At the HSE12 level, a (100) slab of ordered CdS$_{0.8}$Te$_{0.2}$ (I$\bar{4}$m2) (4.2 Å thick film) shows a calculated smallest direct gap of 2.623 eV. Measurements on CdS0.8Te0.2 (alloy, wurtzite, P63mc) find an optical gap of 2.0 eV (film, direct allowed transition, optical transmission).
According to r2SCAN, PbZnCu$_{2}$Te$_{4}$ (Fmm2) has a density of states within about 0.4 eV of the Fermi level of 0.334 states/eV per atom.
According to PBEsol, Te substituting for I (5-fold site) in CsCaI3 (Cmcm) (1 in 18) has a net spin moment of the cell of 1 μB and a largest spin moment on one atom of 0.574 μB.
At the WC level, Mo at the Ti position in ordered inverse spinel dizinc titanate (1 of 4 replaced) shows a calculated widest gap near the Fermi level of 1.590 eV and a calculated gap between filled and empty levels of 0.000 eV. In the lab, undoped Zn2TiO4 (cubic inverse spinel, Fd-3m) shows an optical gap of 3.44 eV (direct Tauc plot, phase assigned within multiphase powder, diffuse reflectance Tauc plot).
According to r2SCAN, S substituting for N (site 5 of 5) in V2W4CN5 (P3m1) (5% S) (remark: doubtful: the cells may differ in a second way, such as a distortion that only some of them made, so their differences needn't come from the stated change) has a density of states within about 0.4 eV of the Fermi level of 0.264 states/eV per atom.
According to r2SCAN, a neutral Br-site vacancy (site 1 of 2) in Cs$_{4}$HBr$_{3}$ (Cmmm) (32-atom supercell) has a mean outward shift of the defect site's first shell of neighbours of 0.067 Å and a largest shift of a host atom of 0.081 Å.
According to HSE06, neutral antisite S on the As sublattice in La$_{6}$As$_{2}$SeS$_{3}$ (C2/m) (36-atom supercell) has a density of states within about 0.4 eV of the Fermi level of 0.380 states/eV per atom.
At the r2SCAN-L level, Ta3Nb4N7 (I4/mmm) (remark: doubtful: it includes the strain energy of another functional's geometry) shows a formation energy of -1.07 eV per atom.
According to HISS, Sn$_{2}$In$_{3}$Mg (Cmmm) has a calculated band gap of 0.00 eV.
At the r2SCAN level, a (11$\bar{2}$0) slab of Ga$_{3}$PdSr$_{2}$ (P$\bar{6}$m2) (6.5 Å thick film) (remark: doubtful) shows a density of states within about 0.2 eV of the Fermi level of 0.701 states/eV per atom.
According to LDA, a (100) slab of AlPtCa (about 7 Å thick, with gallium in place of the outermost aluminum) has a density of states within about 0.2 eV of the Fermi level of 0.435 states/eV per atom.
At the r2SCAN level, a (001) slab of NiPd$_{4}$Fe$_{4}$ (I4/mmm) (3.6 Å thick film) shows a surface energy of 1.93 J/m².
At the HSE06 level, AgAuS$_{4}$ (P2/c) (remark: doubtful: two programs disagree under PBEsol) shows a calculated band gap of 1.24 eV.
At the HSE06 level, a (110) slab of GaZn$_{4}$Zr$_{5}$ (P4/mmm) (4.4 Å thick film) shows a density of states within about 0.2 eV of the Fermi level of 0.719 states/eV per atom.
At the PBEsol level, GaAlSrS$_{4}$ (I222) shows a mean electronic relative permittivity of 5.171 and a long-wavelength refractive index (mean over directions) of 2.274.
According to r2SCAN+D3(BJ), S at the O position (site 2 of 2) in VTa$_{2}$O$_{6}$ (P4$_{2}$/mnm) (1 of 24 replaced) (remark: not the ground state) has a substitution energy of 4.61 eV.